Calculated properties

Q: What does r²SCAN give for orthorhombic Al2GeO4 [Ama2]?
A: The avg. Bader vol. (Al) is 3.6 Å^3, the avg. Bader vol. (Ge) is 20.2 Å^3 and the avg. Bader vol. (O) is 17.2 Å^3.

Q: What does r²SCAN+U give for NiRhAsO6 [P-31c]?
A: The avg. Bader vol. (Ni) is 9.0 Å^3, the avg. Bader vol. (Rh) is 10.2 Å^3, the avg. Bader vol. (As) is 5.9 Å^3 and the avg. Bader vol. (O) is 11.0 Å^3.

Task: estimate the r²SCAN result for ZrRh5As [P4/mmm].
Answer: avg. Bader vol. (Zr) 11.8 Å^3, avg. Bader vol. (Rh) 16.5 Å^3 and avg. Bader vol. (As) 13.3 Å^3

Task: estimate the r²SCAN+rVV10 result for tetragonal Os2K4OCl10 [I4/mmm].
Answer: avg. Bader vol. (K) 20.5 Å^3, avg. Bader vol. (Os) 13.4 Å^3, avg. Bader vol. (O) 11.8 Å^3 and avg. Bader vol. (Cl) 29.0 Å^3

Task: estimate the r²SCAN result for orthorhombic Al2Ca5 [Ibam].
Answer: avg. Bader vol. (Ca) 18.7 Å^3 and avg. Bader vol. (Al) 65.4 Å^3

Q: What does r²SCAN+rVV10 give for SrHfAs2 [R3m]?
A: The avg. Bader vol. (Sr) is 19.7 Å^3, the avg. Bader vol. (Hf) is 14.5 Å^3 and the avg. Bader vol. (As) is 32.2 Å^3.

Q: What does r²SCAN+rVV10 give for triclinic C16H20N8O8Zn [P-1]?
A: The avg. Bader vol. (Zn) is 9.4 Å^3, the avg. Bader vol. (C) is 8.9 Å^3, the avg. Bader vol. (O) is 18.2 Å^3, the avg. Bader vol. (N) is 14.1 Å^3 and the avg. Bader vol. (H) is 3.8 Å^3.

Task: estimate the r²SCAN result for monoclinic Y6SiSe5 [C2/m].
Answer: avg. Bader vol. (Y) 16.2 Å^3, avg. Bader vol. (Si) 33.5 Å^3 and avg. Bader vol. (Se) 32.1 Å^3

Q: What does r²SCAN give for RhNbO4 [C2/m]?
A: The avg. Bader vol. (Rh) is 12.0 Å^3, the avg. Bader vol. (Nb) is 9.8 Å^3 and the avg. Bader vol. (O) is 13.6 Å^3.

Task: estimate the r²SCAN+U+rVV10 result for KBaVCl6 [P-31c].
Answer: avg. Bader vol. (K) 21.5 Å^3, avg. Bader vol. (Ba) 28.8 Å^3, avg. Bader vol. (V) 9.3 Å^3 and avg. Bader vol. (Cl) 33.6 Å^3

Task: estimate the r²SCAN+rVV10 result for tetragonal Tl6SCl4 [P4/mnc].
Answer: avg. Bader vol. (Tl) 29.2 Å^3, avg. Bader vol. (S) 25.0 Å^3 and avg. Bader vol. (Cl) 29.1 Å^3

Q: What does r²SCAN+rVV10 give for triclinic LiCl2 [P-1]?
A: The avg. Bader vol. (Li) is 3.6 Å^3 and the avg. Bader vol. (Cl) is 29.3 Å^3.

Q: What does r²SCAN give for orthorhombic Rh3Co2Ca2B4 [Fmmm]?
A: The avg. Bader vol. (Ca) is 12.4 Å^3, the avg. Bader vol. (Co) is 12.4 Å^3, the avg. Bader vol. (Rh) is 16.9 Å^3 and the avg. Bader vol. (B) is 9.6 Å^3.

Q: What does r²SCAN+U give for Na2CoGa2O6 [C2/m]?
A: The avg. Bader vol. (Na) is 8.1 Å^3, the avg. Bader vol. (Co) is 6.8 Å^3, the avg. Bader vol. (Ga) is 7.1 Å^3 and the avg. Bader vol. (O) is 13.6 Å^3.

Task: estimate the r²SCAN result for orthorhombic Al4CuPdSc2 [Amm2].
Answer: avg. Bader vol. (Sc) 11.8 Å^3, avg. Bader vol. (Pd) 31.3 Å^3, avg. Bader vol. (Cu) 25.1 Å^3 and avg. Bader vol. (Al) 13.5 Å^3

Q: What does r²SCAN give for trigonal Ga2Pd3NiLa2 [P3m1]?
A: The avg. Bader vol. (La) is 22.3 Å^3, the avg. Bader vol. (Ni) is 16.7 Å^3, the avg. Bader vol. (Pd) is 21.5 Å^3 and the avg. Bader vol. (Ga) is 17.5 Å^3.

Task: estimate the r²SCAN+U result for AgCuRuO4 [Imma].
Answer: avg. Bader vol. (Ag) 18.1 Å^3, avg. Bader vol. (Cu) 10.5 Å^3, avg. Bader vol. (Ru) 10.2 Å^3 and avg. Bader vol. (O) 11.6 Å^3

Task: estimate the r²SCAN+rVV10 result for tetragonal GaMg2AgSe4 [I-42m].
Answer: avg. Bader vol. (Ag) 24.0 Å^3, avg. Bader vol. (Mg) 6.8 Å^3, avg. Bader vol. (Ga) 14.4 Å^3 and avg. Bader vol. (Se) 37.5 Å^3

Task: estimate the r²SCAN result for tetragonal Sn4CuIr [I41/amd].
Answer: avg. Bader vol. (Ir) 24.2 Å^3, avg. Bader vol. (Cu) 16.0 Å^3 and avg. Bader vol. (Sn) 22.5 Å^3

Q: What does r²SCAN give for Y6Pt5Au [Cmmm]?
A: The avg. Bader vol. (Y) is 14.5 Å^3, the avg. Bader vol. (Pt) is 28.4 Å^3 and the avg. Bader vol. (Au) is 27.6 Å^3.

Task: estimate the r²SCAN result for hexagonal Co3MgB2 [P6422].
Answer: avg. Bader vol. (Mg) 5.3 Å^3, avg. Bader vol. (Co) 12.4 Å^3 and avg. Bader vol. (B) 8.3 Å^3

Task: estimate the r²SCAN result for orthorhombic Sn3In4Mg [Immm].
Answer: avg. Bader vol. (Mg) 7.1 Å^3, avg. Bader vol. (In) 27.0 Å^3 and avg. Bader vol. (Sn) 32.0 Å^3

Task: estimate the r²SCAN result for monoclinic GaNaGe2O6 [C2/c].
Answer: avg. Bader vol. (Na) 8.1 Å^3, avg. Bader vol. (Ga) 7.1 Å^3, avg. Bader vol. (Ge) 7.5 Å^3 and avg. Bader vol. (O) 14.0 Å^3

Task: estimate the r²SCAN result for monoclinic Sn3Au2Sr [C2/m].
Answer: avg. Bader vol. (Sr) 19.9 Å^3, avg. Bader vol. (Au) 27.9 Å^3 and avg. Bader vol. (Sn) 26.6 Å^3